Calculated properties

Crystal & Symmetry & Theory & Heat of formation [eV per atom] \\
\hline
orthorhombic ordered In0.5Al0.5Sb & C222 & MACE-MPA-0 (machine-learned potential) & 0.03 \\
monoclinic CsKCd2AsP & C2/m & DFT-PBEsol & -0.36 \\
TaNi2Si2 & I4/mmm & RPA@r2SCAN & -0.41 \\
triclinic Ta3NbAs4O4 & P1 & MACE-MPA-0 (machine-learned potential) & -1.35 \\